Calculated properties

With DFT (PBEsol), we obtain for ScFe4AlN2 (space group P-6m2) (on the lattice of ScTi4AlN2) a mean distance to the nearest neighbour of 2.171 Å and a mean distance from the Fe site to its 3 nearest neighbours of 1.979 Å.